zinc-blende GaSb (space group F-43m) by MS2 → volume per atom 28.6 Å³/atom
intermetallic InAuNiSn (space group P3m1), under biaxial strain of +1.5% in the (11-20) plane by PET-OMat-S (machine-learned potential) → total energy per atom referenced to zero strain 3.226 meV per atom, average of the two in-plane principal stresses (tension taken as positive) 1.653 GPa
InSn (space group P21/m) by BEEF-vdW → electronic DOS in a window of about ±0.2 eV centered on the Fermi energy 0.510 states/eV per atom, mean magnitude of the group velocity on the Fermi surface 10.21 10⁵ m/s
intermetallic W2Ru3Pt3 (space group P-6m2) by PET-OMat-S (machine-learned potential) → minimum optical phonon frequency ω_min at the Γ point (imaginary modes negative) 78.77 cm-1